With r²SCAN+rVV10, we obtain for the (101) face of tetragonal Fe$_5$Ir (P4/mmm, #123) (10.7 Å thin film) a density of electronic states g(E) within roughly 0.2 eV on either side of the Fermi level of 0.564 states/eV per atom, a spin polarization near the Fermi level of -41.62 % and a largest atomic spin magnetic moment of 3.308 μB.
Calculations on the $\mathrm{Sn_{i}}^{0}$ defect in rhombohedral PdNi$_2$Sn$_4$ (R-3m, #166) (28-atom cell, chemical potentials of the pure elements) with BEEF-vdW (remark: doubtful: it includes the strain energy of another functional's geometry) yield a defect formation enthalpy ΔH$_f$ of 2.28 eV.
With r²SCAN, we obtain for the $\mathrm{H_{i}}^{0}$ defect in tetragonal Sc$_2$Pd$_8$Te (P4/mmm, #123) (cell size N$_{atoms}$ = 33) a maximum displacement of a host atom from its unrelaxed position of 0.091 Å.
Calculations on La3GeN (P4/mbm) with PET-OMat-S (machine-learned potential) yield a C44 of 28.92 GPa, a Voigt-Reuss-Hill Poisson ratio ν$_{VRH}$ of 0.306, a polycrystalline longitudinal sound velocity of 4.121 km s⁻¹, a transverse acoustic velocity v$_T$ in polycrystalline form of 2.177 km s⁻¹ and a Debye temperature (elastic) of 246.7 K.
With DD-RSH-CAM, we obtain for the $\mathrm{P_{Sb}}^{0}$ defect in monoclinic In$_5$P$_3$Sb$_2$ (C2, #5) (cell size N$_{atoms}$ = 40) a theoretical width of the largest electronic gap close to E$_F$ of 0.651 eV and a theoretical gap between the highest occupied and lowest unoccupied levels of 0.651 eV.
With r²SCAN, we obtain for the (001) surface of MoAl (Fd-3m) (7.7 Å film) a WF of 4.08 eV.
Calculations on a neutral Ag vacancy in ZrNi4Ag (F-43m) (24-atom cell, from the pure elements) with PET-OMat-S (machine-learned potential) yield a defect formation enthalpy ΔH$_f$ of 1.69 eV.
With r²SCAN, we obtain for the $\mathrm{Vac_{Al}}^{0}$ defect in rhombohedral Ti$_2$AgAl$_3$ (R-3m, #166) (24-atom cell, chemical potentials of the pure elements) (remark: doubtful) a defect formation enthalpy ΔH$_f$ of 1.82 eV.
Calculations on a neutral Zn-on-Ga antisite in TiAuZnGa (Pmmm) (32-atom cell, from the pure elements) with BEEF-vdW (remark: doubtful: it includes the strain energy of another functional's geometry) yield a defect formation enthalpy ΔH$_f$ of 0.43 eV.
With BEEF-vdW, we obtain for tetragonal Fe$_2$Ni$_9$Zn (P4/mmm, #123) a density of electronic states g(E) within roughly 0.4 eV on either side of the Fermi level of 0.805 states/eV per atom, a spin polarization near the Fermi level of -50.55 % and a largest atomic spin magnetic moment of 2.782 μB.
Calculations on the $\mathrm{Fe_{Si}}$ defect (site 2 of 4) in triclinic Sn$_4$Si$_4$C$_5$Ge$_3$ (P1, #1) (substitution level 1/8) with GGA-PBEsol (remark: doubtful) yield a total spin moment m$_s$ of the cell of 1.469 μB.
With r²SCAN+rVV10, we obtain for the $\mathrm{Cu_{Si}}$ defect in ilmenite-type MgSiO$_3$ (substitution level 1/8) a substitution energy E$_{sub}$ of 8.39 eV.